Simulation summary

| crystal | symmetry | system | theory | result |
|---|---|---|---|---|
| UOS(100) slab | P4/nmm, no. 129 | film thickness 9.4 Å | DFT (PBEsol) | mean nearest-neighbour distance 2.386 Å; slab thickness d between the centres of the outermost atoms 8.794 Å; shortest interatomic distance 2.108 Å |
| Rb2NaRhBr6 | P-3m1 | (11-20) surface, 11.0 Å film | hybrid DFT (HSE06) | mean nearest-neighbour distance 2.721 Å; slab thickness d between the centres of the outermost atoms 10.89 Å; shortest interatomic distance 2.484 Å |
| AgIn4 | I4/m | (110) surface, 9.8 Å film | DFT (PBEsol) | mean nearest-neighbour distance 2.904 Å; slab thickness d between the centres of the outermost atoms 7.987 Å; shortest interatomic distance 2.839 Å |
| Y5RuIr4 | P4/mmm | (110) surface, 7.2 Å film | DFT (r2SCAN) | mean nearest-neighbour distance 2.887 Å; slab thickness d between the centres of the outermost atoms 4.967 Å; shortest interatomic distance 2.823 Å |
| NbAu₄Ag(110) slab | P4/mmm, no. 123 | film thickness 8.1 Å | DFT (r2SCAN) | mean nearest-neighbour distance 2.840 Å; slab thickness d between the centres of the outermost atoms 6.295 Å; shortest interatomic distance 2.788 Å |
| Ca₃PtAl₃Sn₂ | - | (10-10) thin film, around 12 Å in thickness, indices relative to the ordered structure's axes, outermost Ca exchanged for Sr | DFT (PBEsol) | mean nearest-neighbour distance 2.820 Å; vertical distance between the top and bottom atoms 11.76 Å; minimum distance d_min from a substitution site to any atom in the rest of the slab 3.054 Å |
| Hf₂Ni₂Ga | - | (101) thin film, around 12 Å in thickness, indices relative to the ordered structure's axes, outermost Ni exchanged for Pt | DFT (PBEsol) | mean nearest-neighbour distance 2.510 Å; vertical distance between the top and bottom atoms 11.21 Å; minimum distance d_min from a substitution site to any atom in the rest of the slab 2.502 Å |
| YCoAl₂(001) slab | Cmcm, no. 63 | film thickness 3.5 Å | DFT (r2SCAN) | mean nearest-neighbour distance 2.449 Å; slab thickness d between the centres of the outermost atoms 2.507 Å; shortest interatomic distance 2.398 Å |